Simulation summary

1. CuAl3P2Se2 (No. 115): r²SCAN magnetization M 0.00 μ_B/atom